First-principles data

Crystal; Space group; Method; Result
rhombohedral LaCrO3; -; r²SCAN+U shifted to the HSE06 gap; "refractive index for 589 nm light polarised normal to the c axis 2.23; refractive index nc at 589 nm 2.19"
monoclinic V2O2(OH)3; Cm; r²SCAN+U+rVV10 shifted to the HSE06 gap; "589 nm refractive index for polarization 23° off the c-axis 1.94; refractive index for 589 nm light polarised parallel to the b-axis 2.05; n (λ = 589 nm, E at 13° to a) 3.19"
Eu4OBr6; P63mc; r²SCAN+rVV10 shifted to the HSE06 gap; "refractive index for 589 nm light polarised normal to the c axis 2.00; refractive index nc at 589 nm 2.03"
orthorhombic Bi3B5O12; Pnma; r²SCAN+rVV10 shifted to the HSE06 gap; "refractive index n along [100] at λ = 589 nm 1.95; refractive index for 589 nm light polarised parallel to the b-axis 2.00; refractive index nc at 589 nm 2.02"
monoclinic C12H8CuN4O2; P21; r²SCAN+rVV10 shifted to the HSE06 gap; "refractive index for 589 nm light polarised parallel to the b-axis 1.73; n (λ = 589 nm, E at 52° to a) 1.74; 589 nm refractive index for polarization 32° off the c-axis 2.03"
KIn2WF8; C2/m; r²SCAN+U shifted to the HSE06 gap; "refractive index nc at 589 nm 0.11; refractive index for 589 nm light polarised parallel to the b-axis 1.69; refractive index at 589 nm normal to the bc plane 1.71"
Na2CeO3; C2/m; r²SCAN shifted to the HSE06 gap; "n(589 nm, E ⊥ ab) 1.83; refractive index for 589 nm light polarised parallel to the b-axis 1.95; refractive index n along [100] at λ = 589 nm 1.96"
rhombohedral RaSrTe2; R-3m; r²SCAN+rVV10 shifted to the HSE06 gap; "refractive index for 589 nm light polarised normal to the c axis 2.48; refractive index nc at 589 nm 2.50"
triclinic C12H24MnN6O8; P-1; r²SCAN+rVV10 shifted to the HSE06 gap; "n (λ = 589 nm, E at 24° to a) 1.52; refractive index at 589 nm for light polarized at 11° to b 1.68; 589 nm refractive index for polarization 21° off the c-axis 1.78"
monoclinic Na3LiZr2Se6; C2/m; r²SCAN shifted to the HSE06 gap; "n(589 nm, E ⊥ ab) 2.76; refractive index for 589 nm light polarised parallel to the b-axis 3.20; refractive index n along [100] at λ = 589 nm 3.23"
orthorhombic SrGa2S4; Cccm; r²SCAN shifted to the HSE06 gap; "refractive index n along [100] at λ = 589 nm 2.38; refractive index for 589 nm light polarised parallel to the b-axis 2.21; refractive index nc at 589 nm 2.21"
triclinic C34H30N4O2; P-1; r²SCAN+rVV10 shifted to the HSE06 gap; "refractive index at 589 nm for light polarized at 28° to b 1.75; 589 nm refractive index for polarization 25° off the c-axis 1.88; n (λ = 589 nm, E at 30° to a) 1.91"
monoclinic Tl2AgCrCl6; C2/m; r²SCAN+U+rVV10 shifted to the HSE06 gap; "refractive index at 589 nm for light polarized at 27° to b 2.23; n (λ = 589 nm, E at 40° to a) 2.25; 589 nm refractive index for polarization 4° off the c-axis 2.26"
SrCaCu(PO4)2; P-1; r²SCAN shifted to the HSE06 gap; "refractive index at 589 nm for light polarized at 40° to b 1.65; n (λ = 589 nm, E at 45° to a) 1.71; 589 nm refractive index for polarization 13° off the c-axis 1.73"
rhombohedral BaPbF6; R-3m; r²SCAN shifted to the HSE06 gap; "refractive index for 589 nm light polarised normal to the c axis 1.57; refractive index nc at 589 nm 1.62"
monoclinic CsC3ON3; P21/c; r²SCAN shifted to the HSE06 gap; "refractive index for 589 nm light polarised parallel to the b-axis 1.51; n (λ = 589 nm, E at 40° to a) 1.76; 589 nm refractive index for polarization 35° off the c-axis 1.95"
Cu2Se; P43212; r²SCAN shifted to the HSE06 gap; "refractive index for 589 nm light polarised normal to the c axis 4.38; refractive index nc at 589 nm 4.43"
monoclinic CsNaV2O6; C2/c; r²SCAN shifted to the HSE06 gap; "589 nm refractive index for polarization 12° off the c-axis 1.78; refractive index for 589 nm light polarised parallel to the b-axis 1.86; n (λ = 589 nm, E at 26° to a) 1.89"
orthorhombic CsMnZrF7; Cmcm; r²SCAN+U shifted to the HSE06 gap; "refractive index n along [100] at λ = 589 nm 1.55; refractive index for 589 nm light polarised parallel to the b-axis 1.54; refractive index nc at 589 nm 1.54"
monoclinic Ca3Zr2SnN6; C2/m; r²SCAN shifted to the HSE06 gap; "n(589 nm, E ⊥ ab) 2.72; refractive index for 589 nm light polarised parallel to the b-axis 2.99; refractive index n along [100] at λ = 589 nm 2.99"
hexagonal BiTa7O19; P-6c2; r²SCAN shifted to the HSE06 gap; "refractive index for 589 nm light polarised normal to the c axis 2.28; refractive index nc at 589 nm 2.34"
monoclinic C18H8Cl4O2; C2/c; r²SCAN+rVV10 shifted to the HSE06 gap; "n (λ = 589 nm, E at 45° to a) 1.67; refractive index for 589 nm light polarised parallel to the b-axis 1.91; 589 nm refractive index for polarization 15° off the c-axis 1.99"
PaBr5; P21/c; r²SCAN+rVV10 shifted to the HSE06 gap; "refractive index for 589 nm light polarised parallel to the b-axis 2.09; 589 nm refractive index for polarization 61° off the c-axis 2.10; n (λ = 589 nm, E at 17° to a) 2.19"
triclinic CsYCuBr6; P1; r²SCAN+rVV10 shifted to the HSE06 gap; "589 nm refractive index for polarization 16° off the c-axis 2.11; n (λ = 589 nm, E at 52° to a) 2.33; refractive index at 589 nm for light polarized at 30° to b 2.53"
trigonal RbGaPaBr6; P-31c; r²SCAN+rVV10 shifted to the HSE06 gap; "refractive index for 589 nm light polarised normal to the c axis 1.81; refractive index nc at 589 nm 1.75"
rhombohedral Y2Te3; R-3; r²SCAN shifted to the HSE06 gap with spin–orbit coupling; "refractive index for 589 nm light polarised normal to the c axis 3.55; refractive index nc at 589 nm 3.53"
trigonal ordered PtSe1.5S0.5; P-3m1; r²SCAN+rVV10 shifted to the HSE06 gap; "refractive index for 589 nm light polarised normal to the c axis 5.13; refractive index nc at 589 nm 3.07"
trigonal SrCd2Cl6; P-31m; r²SCAN+rVV10 shifted to the HSE06 gap; "refractive index for 589 nm light polarised normal to the c axis 1.79; refractive index nc at 589 nm 1.78"
Cs2CdI3Cl; Immm; r²SCAN shifted to the HSE06 gap with spin–orbit coupling; "refractive index n along [100] at λ = 589 nm 1.89; refractive index for 589 nm light polarised parallel to the b-axis 2.00; refractive index nc at 589 nm 2.01"
trigonal Ba3Fe3TaSi2O14; P321; r²SCAN+U shifted to the HSE06 gap; "refractive index for 589 nm light polarised normal to the c axis 1.89; refractive index nc at 589 nm 1.95"
monoclinic CuSeO3; P21/m; r²SCAN+rVV10 shifted to the HSE06 gap; "refractive index nearly perpendicular to (100) at a wavelength of 589 nm 1.96; 589 nm refractive index for polarization 5° off the c-axis 1.97; refractive index for 589 nm light polarised parallel to the b-axis 2.05"
monoclinic MgCoGe2O6; P21/c; r²SCAN+U shifted to the HSE06 gap; "refractive index (589 nm, nearly ⊥ ab plane) 1.83; refractive index for 589 nm light polarised parallel to the b-axis 1.85; n (λ = 589 nm, E at 4° to a) 1.86"